Computed values

When rock-salt CaO (stress-free, space group Fm-3m) is calculated with r²SCAN+rVV10 (remark: not checked against measurements), the O character of the VBM is 0.99 and the normalized projection of the CBM onto Ca atoms is 0.98.
When rutile-phase TiO₂ doped substitutionally with 1 Ba in place of Ti and interstitially with 2 H per 8 formula units (lowest arrangement found, stress-free, space group Cm) is calculated with r²SCAN+rVV10 (remark: not checked against measurements; the rutile cell is partly reconstructed), the O character of the VBM is 0.97, the normalized projection of the CBM onto Ti atoms is 0.94 and the normalized projection of the CBM onto O atoms is 0.06.
When BaTiO₃ perovskite ((001) film clamped to the lattice of SrVO3, space group P4mm) is calculated with r²SCAN+rVV10 (remark: not checked against measurements), the O character of the VBM is 0.99 and the normalized projection of the CBM onto Ti atoms is 0.97.
We ran r²SCAN+rVV10 on Ruddlesden-Popper Ca2TiO4 ((001) film at -2% biaxial strain, space group Pbca) (remark: not checked against measurements) and found that its O character of the VBM is 0.97 and its normalized projection of the CBM onto Ti atoms is 0.96.
We ran r²SCAN+rVV10 on TiO₂ (anatase, 8 f.u.) with Zn on 1 of the Ti sites and 2 H in interstitial positions (lowest arrangement found, stress-free, space group P1) (remark: not checked against measurements) and found that its O character of the VBM is 0.88, its Zn character of the VBM is 0.08 and its normalized projection of the CBM onto Ti atoms is 0.98.
We ran r²SCAN+rVV10 on Sr₂TiO₄ (Ruddlesden-Popper) ((001) film at -3% biaxial strain, space group Cmce) (remark: not checked against measurements) and found that its O character of the VBM is 0.96 and its normalized projection of the CBM onto Ti atoms is 0.95.
We ran r²SCAN+rVV10 on TiO₂ in the anatase structure with Ti-site substitution of 1 Te per 8 f.u. (stress-free, space group Cm) (remark: not checked against measurements) and found that its O character of the VBM is 0.64, its Te character of the VBM is 0.22, its Ti character of the VBM is 0.13 and its normalized projection of the CBM onto Ti atoms is 0.98.
We ran r²SCAN+rVV10 on anatase TiO2 with 2 Sc for Ti and 1 Mo for Ti in 8 formula units (lowest arrangement found, stress-free, space group Cm) (remark: not checked against measurements) and found that its O character of the VBM is 0.98, its normalized projection of the CBM onto Mo atoms is 0.61, its normalized projection of the CBM onto Ti atoms is 0.14, its normalized projection of the CBM onto O atoms is 0.13 and its normalized projection of the CBM onto Sc atoms is 0.12.
We ran r²SCAN+rVV10 on Al-doped rutile TiO₂ with 2 Al replacing Ti and 1 O vacancy per 24 formula units (lowest arrangement found, stress-free, space group Amm2) (remark: not checked against measurements) and found that its O character of the VBM is 0.98 and its normalized projection of the CBM onto Ti atoms is 0.96.
We ran r²SCAN+rVV10 on TiO₂ (anatase, 16 f.u.) with Sc on 1 of the Ti sites and 1 H in interstitial positions (lowest arrangement found, stress-free, space group Pm) (remark: not checked against measurements) and found that its O character of the VBM is 0.97 and its normalized projection of the CBM onto Ti atoms is 0.97.
When rutile-type TiO₂ with 2 Hf substituted for Ti per 8 formula units (one quasi-random cell, stress-free, space group P1) is calculated with r²SCAN+rVV10 (remark: not checked against measurements), the O character of the VBM is 0.98, the normalized projection of the CBM onto Ti atoms is 0.92 and the normalized projection of the CBM onto O atoms is 0.06.
When Al-doped rutile TiO₂ with 2 Al replacing Ti and 1 O vacancy per 8 formula units (lowest arrangement found, (101) film at -2% biaxial strain, space group P1) is calculated with r²SCAN+rVV10 (remark: not checked against measurements), the O character of the VBM is 0.98, the normalized projection of the CBM onto Ti atoms is 0.90 and the normalized projection of the CBM onto O atoms is 0.08.